Computed values

According to HSEsol, Cs2NaP7 (P1) has a calculated electronic band gap of 2.3 eV.
At the DFT (r2SCAN) level, Li5Mg4Hg (P2/m) shows a magnetic moment of 0.0 Bohr magnetons per atom.